Calculated properties

MnTiTe8 (space group P422) by mTASK → D(E) averaged from about 0.2 eV below to about 0.2 eV above EF 0.367 states/eV per atom, largest on-site spin moment 4.379 μB
InZn2Y2 (space group P4/mbm) by r²SCAN-L (remark: doubtful) → D(E) averaged from about 0.2 eV below to about 0.2 eV above EF 0.668 states/eV per atom
Al3Co2 (space group P-3m1) by DFT (PBEsol) → D(E) averaged from about 0.2 eV below to about 0.2 eV above EF 0.782 states/eV per atom, modulus of rigidity (Hill average) 84.37 GPa, Hill-averaged Young's modulus 213.2 GPa, elastic stiffness constant C11 258.9 GPa, elastic stiffness constant C12 107.3 GPa, elastic stiffness constant C13 76.87 GPa
NiB (space group Cmcm) by MN15-L → D(E) averaged from about 0.2 eV below to about 0.2 eV above EF 0.272 states/eV per atom, Fermi-surface average of vF 4.849 10⁵ m/s